Simulation summary

compound & space group & theory & average DOS within approximately ±0.4 eV of the Fermi level [states/eV per atom] \\
\hline
cubic Ti3Sn & #221 & N12 & 1.535 \\